{"compound": "a-InGaZnO4", "system": "In atom (neighbours O at 2.16, 2.17, 2.18, 2.19, 2.21 and 2.21 Å; nearest metal Ga at 2.96 Å; 3.85 Å from the defect) at interstitial H (charge 0; as H on metal; nearest metals Zn at 1.8 Å, Zn at 2.3 Å, In at 3.2 Å, Ga at 3.2 Å and In at 3.3 Å)", "method": "HSE06 on r²SCAN geometries", "remark": "a learned potential made the glass; the structure isn't a minimum in HSE06; this form is never the stable one in HSE06", "net s spin on the atom (in its PAW sphere) [electrons]": -0.001, "net p spin on the atom (in its PAW sphere) [electrons]": -0.001, "net d spin on the atom (in its PAW sphere) [electrons]": 0.000}